First-principles data

With DD-RSH-CAM, we obtain for a Rh atom occupying a Ge lattice site in quartz-type GeO2 a nearest-neighbour Rh–O distance, charge state -3 of 1.94 angstrom and a Rh off-site displacement, q = -3 of 0.63 angstrom.

Calculations on a Rh atom occupying a La lattice site in rhombohedral LaAlO3 in R-3c with HSE06 yield a nearest-neighbour Rh–O distance, charge state +3 of 1.78 angstrom, a Rh off-site displacement, q = +3 of 0.89 angstrom, a nearest-neighbour Rh–O distance, charge state +2 of 1.76 angstrom, a Rh off-site displacement, q = +2 of 0.87 angstrom, a nearest-neighbour Rh–O distance, charge state 0 of 1.91 angstrom and a Rh off-site displacement, q = 0 of 0.98 angstrom.